Simulation summary

Crystal	Case	Theory	Remark	Result
amorphous In-Ga-Zn oxide (In:Ga:Zn = 10:1:1)	In atom (bonded to 6 O at 2.08 to 2.63 Å), defect-free, quenched sample 2	HSE06 on r2SCAN geometries	such values missed their lab check, which had only other elements; a learned potential made the glass	quadrupole coupling C_Q of ¹¹⁵In -214 MHz
non-crystalline In-Ga oxide of metal composition In:Ga = 3:1	In atom (bonded to 6 O; 3.47 Å from the defect) at interstitial H (charge -1; as H on metal; nearest metals Ga at 1.7 Å, In at 1.7 Å, Ga at 2.6 Å, In at 2.9 Å and In at 3.4 Å)	r2SCAN	such values missed their lab check, which had only other elements; a learned potential made the glass; usually not the lowest form at this charge; includes a lasting rearrangement of the glass; the sign means little, as η is near 1	quadrupole coupling C_Q of ¹¹⁵In 225 MHz; field-gradient asymmetry η 0.98